crystal & symmetry & system & theory & remark & resistivity at 300 K [μΩ cm] & expt. \\
\hline
Al3N2As & I-4m2 & on the lattice of Ga3N2As & PBEsol & doubtful & 84.4 & - \\
HfTiMo2 & P4/mmm & - & PBEsol & doubtful & 43.7 & - \\
Mg2ScZn & No. 99 & - & PBEsol & - & 19.3 & - \\
HfPdIn & No. 63 & - & r²SCAN & - & 41.0 & - \\
BaRh2Sb & No. 166 & - & PBEsol & - & 28.1 & - \\
Ca2ScO3 & No. 71 & - & r²SCAN & - & 23.6 & - \\
HfZr2N3 & No. 187 & - & PBEsol & - & 15.7 & - \\
rock-salt ZrN & Fm-3m & +3% biaxial strain in the (111) plane & PBEsol & - & 12.9 & unstrained ZrN (cubic (A1), Fm-3m): resistivity = 13.6 μΩ cm \\